## Li7Sn2 (Cmmm, orthorhombic), cadmium replacing tin (next to 14 Li), on 1 of 8 sublattice sites
r2SCAN results
energy of substitution: 1.61 eV

## Hf2Ta3C5 (C2/m, monoclinic), phosphorus replacing carbon (next to 6 Hf), on 1 of 15 sublattice sites
PW91 results
remark: doubtful: it includes the strain energy of another functional's geometry
energy of substitution: 1.31 eV

## InBSb2 (P-4m2), Ge substituting for In, 1 in 8
PET-OMat-S (machine-learned potential) results
energy of substitution: 0.34 eV

## Ga2Al2SiO8 (Cm, monoclinic), mercury replacing aluminum (6-fold site), on 1 of 4 sublattice sites
PBEsol+D3(BJ) results
remark: doubtful: it includes the strain energy of another functional's geometry
energy of substitution: 9.50 eV

## Y5Ir3 (P4/ncc, tetragonal), zirconium replacing yttrium (10-fold site), on 1 of 20 sublattice sites
PET-MAD-S 1.6 (machine-learned potential) results
energy of substitution: -0.16 eV

## rocksalt lead selenide (Fm-3m, cubic), chlorine replacing selenium, on 1 of 16 sublattice sites
PBEsol results
energy of substitution: -0.28 eV

## Al2AsP (P-4m2, tetragonal), tellurium replacing phosphorus, on 1 of 8 sublattice sites
PBE+D3(BJ) results
remark: doubtful: it includes the strain energy of another functional's geometry
energy of substitution: 1.42 eV

## ullmannite-type PdSbS (P213, cubic), germanium replacing antimony, on 1 of 8 sublattice sites
r2SCAN results
energy of substitution: 0.15 eV

## CdO (Fm-3m), Cl substituting for O, 1 in 16
PBE results
remark: doubtful
energy of substitution: 1.45 eV

## SrAg4PbO4 (C2, monoclinic), phosphorus replacing oxygen (3-fold site), on 1 of 12 sublattice sites
MACE-MPA-0 (machine-learned potential) results
energy of substitution: 2.49 eV

## Mo2STe3 (P3m1), Sb substituting for Te (site 2 of 3), 1 in 12
SevenNet-0 (machine-learned potential) results
remark: doubtful: it includes the strain energy of another functional's geometry
energy of substitution: 0.33 eV

## Cd2SeTe (P-4m2, tetragonal), iodine replacing selenium, on 1 of 8 sublattice sites
LDA results
remark: doubtful: it includes the strain energy of another functional's geometry
energy of substitution: 0.36 eV

## Ta5AuS (F-43m, cubic), phosphorus replacing sulfur, on 1 of 4 sublattice sites
PBE results
energy of substitution: -0.01 eV

## MoSSe (P-6m2, hexagonal), antimony replacing molybdenum (next to 6 S), on 1 of 8 sublattice sites
r²SCAN+D3(BJ) results
energy of substitution: 4.89 eV

## TiAl3C3 (P63/mmc, hexagonal), nitrogen replacing carbon (3-fold site), on 1 of 18 sublattice sites
PBE results
energy of substitution: -1.33 eV

## SnPtSe4 (P2/m, monoclinic), bismuth replacing selenium (next to 1 Pt and 2 Sn), on 1 of 16 sublattice sites
LDA results
remark: doubtful: it includes the strain energy of another functional's geometry
energy of substitution: 1.01 eV